Computed values

## orthorhombic CdHgSe2 (Pmn2_1), (110) surface plane, film thickness 11.4 Å
PBE results
average nearest-neighbor distance ⟨d_NN⟩: 2.634 angstrom
distance between the top and bottom atomic planes of the slab: 9.395 angstrom
minimum interatomic distance: 2.564 angstrom

## CdCl2 (R-3m), sheet, 2 layers
r2SCAN+D3(BJ) results
average nearest-neighbor distance ⟨d_NN⟩: 2.643 angstrom
vertical height h between the lowest and highest atoms: 8.780 angstrom
average layer spacing d_avg: 5.882 angstrom

## CoAl (R-3m), (10-11) surface, 9.3 Å film
PBE results
average nearest-neighbor distance ⟨d_NN⟩: 2.429 angstrom
distance between the top and bottom atomic planes of the slab: 8.816 angstrom
minimum interatomic distance: 2.402 angstrom

## rhombohedral NiCu4 (R-3m), (10-11) surface plane, film thickness 6.5 Å
PBEsol results
average nearest-neighbor distance ⟨d_NN⟩: 2.433 angstrom
distance between the top and bottom atomic planes of the slab: 5.732 angstrom
minimum interatomic distance: 2.397 angstrom

## β-germanium nitride (P6_3/m), (0001) surface plane, film thickness 7.7 Å
LDA results
average nearest-neighbor distance ⟨d_NN⟩: 1.796 angstrom
distance between the top and bottom atomic planes of the slab: 6.817 angstrom
minimum interatomic distance: 1.732 angstrom

## SmCd (Pm-3m), (110) surface, 5.5 Å film
PBE results
average nearest-neighbor distance ⟨d_NN⟩: 3.280 angstrom
distance between the top and bottom atomic planes of the slab: 2.719 angstrom
minimum interatomic distance: 3.280 angstrom

## monoclinic Sn4Ge3 (C2/m), (001) surface plane, film thickness 12.3 Å
PBEsol results
average nearest-neighbor distance ⟨d_NN⟩: 2.810 angstrom
distance between the top and bottom atomic planes of the slab: 10.03 angstrom
minimum interatomic distance: 2.697 angstrom

## B2 CoFe (Pm-3m), (110) surface, 7.9 Å film
PBEsol results
average nearest-neighbor distance ⟨d_NN⟩: 2.390 angstrom
distance between the top and bottom atomic planes of the slab: 6.021 angstrom
minimum interatomic distance: 2.344 angstrom

## trigonal K2Pb2PSb (P3m1), (11-20) surface plane, film thickness 6.7 Å
PBE results
average nearest-neighbor distance ⟨d_NN⟩: 2.979 angstrom
distance between the top and bottom atomic planes of the slab: 5.879 angstrom
minimum interatomic distance: 2.620 angstrom

## SiS2 (P21/c), sheet, 2 layers
PBE+D3(BJ) results
average nearest-neighbor distance ⟨d_NN⟩: 2.139 angstrom
vertical height h between the lowest and highest atoms: 9.196 angstrom
average layer spacing d_avg: 6.048 angstrom

## trigonal Fe2Mn (P-3m1), (0001) surface plane, film thickness 6.0 Å
PBEsol results
remark: not the ground state; doubtful
average nearest-neighbor distance ⟨d_NN⟩: 2.398 angstrom
distance between the top and bottom atomic planes of the slab: 3.894 angstrom
minimum interatomic distance: 2.398 angstrom

## tetragonal Ga3As2Sb (I-4m2), (100) surface plane, film thickness 4.1 Å
PBEsol results
average nearest-neighbor distance ⟨d_NN⟩: 2.439 angstrom
minimum interatomic distance: 2.392 angstrom

## tetragonal TiAu4 (I4/m), (110) surface plane, film thickness 4.5 Å
LDA results
average nearest-neighbor distance ⟨d_NN⟩: 2.685 angstrom
distance between the top and bottom atomic planes of the slab: 3.296 angstrom
minimum interatomic distance: 2.668 angstrom

## orthorhombic TaMo4 (Fmmm), (010) surface plane, film thickness 6.8 Å
PBE results
average nearest-neighbor distance ⟨d_NN⟩: 2.705 angstrom
distance between the top and bottom atomic planes of the slab: 4.712 angstrom
minimum interatomic distance: 2.672 angstrom

## WGeSi (C2/m), (100) surface, 4.1 Å film
PBEsol results
average nearest-neighbor distance ⟨d_NN⟩: 2.575 angstrom
distance between the top and bottom atomic planes of the slab: 3.106 angstrom
minimum interatomic distance: 2.478 angstrom

## trigonal Mo3CrN4 (P-3m1), (10-10) surface plane, film thickness 7.4 Å
PBE results
remark: doubtful
average nearest-neighbor distance ⟨d_NN⟩: 2.064 angstrom
distance between the top and bottom atomic planes of the slab: 6.339 angstrom
minimum interatomic distance: 1.929 angstrom